DFT results

## K2TaBr6 (space group Fm-3m, #225), biaxially strained by +0.75% in the (001) plane
PET-MAD-S 1.6 (machine-learned potential) results
energy relative to the unstrained cell: 0.173 meV/atom
mean in-plane stress, positive in tension: 0.123 GPa

## UCo5Si3 (space group P4/mmm), +2.25% biaxial strain in the (001) plane
hybrid DFT (HSE06) results
theoretical band gap: 0.0 eV

## Ga2AlB2As5 (space group Cm, #8), biaxially strained by +1% in the (010) plane
AK13 results
hole mass (harmonic mean over directions): 0.244 m_e

## Rb2FeSe2O6 (space group R-3m, #166), cell parameters taken from K2FeSe2O6
hybrid DFT (HSE06) results
magnetic moment: 0.4 μB per atom

## Cd3Hg2S4Se (space group I-4m2)
v2-sregTM results
electron effective mass: 0.06 electron masses

## Cd6S2Se3Te (space group Pm, #6)
rSCAN results
theoretical band gap: 0.8 eV

## Lu2TaN3O (space group Immm, #71)
DFT-LDA results
theoretical band gap: 0.0 eV

## Hf2CN (space group C2/m, #12), P = 3 GPa
DFT (PBEsol) results
theoretical band gap: 0.0 eV

## TaMnPtRh (space group I-4m2, #119)
DFT (r2SCAN) results
longitudinal speed of sound in a polycrystal: 4.739 km/s
transverse speed of sound in a polycrystal: 2.437 km/s
elastic Debye temperature: 328.8 K

## CrPt2In (space group P4/mmm, #123)
DFT-LDA results
largest spin moment on one atom: 3.392 μB

## Mo2PtCo5 (space group Amm2, #38)
revTPSS results
magnetic moment: 0.4 μB per atom

## Ni5Al2In (space group Cmmm, #65)
PET-OMat-S (machine-learned potential) results
formation energy: -0.4 eV per atom

## Zr4MoGa3 (space group I4/mcm), at 16 GPa
hybrid DFT (HSE06) results
volume: 17 Å³ per atom

## YNbN2 (space group P-6m2, #187)
DFT (r2SCAN) results
formation energy: -1.5 eV per atom

## Na2CO3 (space group P6_3/mmc, #194), biaxially strained by -1% in the (0001) plane
hybrid DFT (HSE06) results
lattice constant a: 5.166 Å
lattice constant c: 6.348 Å
density: 2.399 g/cm³
mean distance to the nearest neighbour: 1.673 Å
shortest distance from Na to its first shell of neighbours: 2.328 Å
longest distance from Na to its first shell of neighbours: 2.592 Å
experimental value: unstrained Na2CO3 (C2/m): density = 2.532 g/cm³ (at STP); unstrained Na2CO3 (α, Na2SO4(I) type, P63/mmc): a = 5.22, c = 6.75 Å (high-temperature hexagonal phase)

## HfTaZr (space group P3m1, #156)
DFT (PBEsol) results
volume: 20 Å³ per atom